First-principles data

crystal; space group; system; theory; remark; mean magnitude of the group velocity on the Fermi surface [10⁵ m/s]
La2IrRh; Fm-3m; -; DFT (PBEsol); doubtful; 3.508
ZnSi; No. 166; -; r2SCAN meta-GGA; doubtful; 11.83
SnAuCa2; No. 123; -; rev-vdW-DF2; doubtful; 6.929
Al3Ti; No. 47; -; optB88-vdW; doubtful; 3.872
GaAs; No. 194; -; HSE06 hybrid DFT; doubtful; 9.757
GaRuSr2; No. 160; -; vdW-DF-cx; doubtful; 3.368
LaLuC2; No. 166; on the lattice of LuLaO2; r2SCAN meta-GGA; doubtful; 2.615
RuMo; No. 51; on the lattice of MoPt; r2SCAN meta-GGA; doubtful; 3.519
PdAg; No. 141; -; WC; doubtful; 5.014
SnP3; No. 25; on the lattice of SnAs3; PBEsol+D3(BJ); doubtful; 6.167
GaRhV2; No. 123; -; MS-PBEl; doubtful; 3.195
FeSi; No. 221; +2% biaxial strain in the (001) plane; DFT (PBEsol); doubtful; 1.700